First-principles data

tetragonal V-Sn compound V2Sn(101) surface in I4/mmm, 6.1 Å thick film by HSE12 => calculated band gap Eg 0.00 eV
cubic radium strontium platinum oxide (Ra2SrPtO6) in Fm-3m, (110) face, 9.1 Å thick film by DFT-r2SCAN => calculated band gap Eg 0.00 eV